Computed values

At the r²SCAN+rVV10 level, a shorted capacitor of polar (Pca21) HfO2 (001) between Mo(110) electrodes (8 cation planes thick, bcc Mo strained to fit the film, abrupt single-domain model, polarization counted from cubic fluorite, with 1/2 N added for each outermost cation at its top interface, polarized away from the top interface, at the interface that the polarization points away from) (remark: not checked against measurements) shows a largest outward offset of the film's O from its terminal cation layer of 1.74 Å. According to r²SCAN+rVV10, the RuO2/o-Hf0.5Zr0.5O2/RuO2 stack in short circuit ((001)-oriented Pca2_1 film, O-terminated (100) electrodes) (8 cation planes thick, ordered alloy, rutile RuO2 strained to fit the film, abrupt single-domain model, polarization counted from cubic fluorite, with 1/2 O removed and 1/2 F added for each outermost cation at its top interface, polarized away from the top interface, at the interface that the polarization points away from) (remark: not checked against measurements; the film reconstructed here) has a largest outward offset of the film's O from its terminal cation layer of 1.29 Å.